ZnIn2O2Se2 in C2 / DFT (LDA) / near-Fermi-level density of states (DOS, window half-width ≈ 0.2 eV) 0.084 states/eV per atom
Al4Sn in I4/m / mBEEF / near-Fermi-level density of states (DOS, window half-width ≈ 0.2 eV) 0.414 states/eV per atom